Compound, Case, Theory, Remark, Result
Zr-doped wurtzite AlN with Zr on 18.8% of cation sites and charge-compensating vacancies on 6.25% of cation sites, "no applied stress, one SQS realization with cell contents Al₃₆Zr₉N₄₈, uniformly poled (one domain)", r2SCAN, the same calculation in r2SCAN+rVV10 missed its lab check, "piezoelectric charge coefficient (d33) 10.5 pm/V; piezoelectric charge coefficient (d31) -3.9 pm/V; piezoelectric charge coefficient (d15) -3.0 pm/V; substrate-clamped piezoelectric response d33,f along c 7.17 pm/V"
polar o-HfO₂ with 6.25% of the cations replaced by Er and 1.56% of the O sites left vacant as compensation, "zero external stress, one Hf₃₀Er₂O₆₃ SQS supercell, one domain, index 1 for the long axis and 3 for the polar axis, pointing along P relative to fluorite", PBEsol, not checked against measurements, "piezoelectric charge coefficient (d33) -2.0 pm/V; piezoelectric charge coefficient (d31) -2.1 pm/V; piezoelectric charge coefficient (d32) -2.0 pm/V; piezoelectric charge coefficient (d15) -2.3 pm/V; piezoelectric charge coefficient (d24) 7.6 pm/V; substrate-clamped piezoelectric response d33,f along c -3.32 pm/V"
wurtzite AlN with Mg on 4.17% of the cation sites and Ge on 4.17% of the cation sites, "stress-free, one quasi-random Al44Mg2Ge2N48 cell, single domain", r²SCAN+rVV10, this method missed its lab check, "piezoelectric charge coefficient (d33) 5.1 pm/V; piezoelectric charge coefficient (d31) -2.1 pm/V; piezoelectric charge coefficient (d15) -2.7 pm/V; substrate-clamped piezoelectric response d33,f along c 3.95 pm/V"
wurtzite ZnO doped with 41.7% Ca on the cation sites, "no applied stress, one SQS realization with cell contents Zn₂₈Ca₂₀O₄₈, uniformly poled (one domain)", HSE06, "the same calculation in r2SCAN+rVV10 missed its lab check; uncertain, as one strain is very soft", piezoelectric charge coefficient (d33) 77.2 pm/V; piezoelectric charge coefficient (d31) -30.0 pm/V; piezoelectric charge coefficient (d15) -8.7 pm/V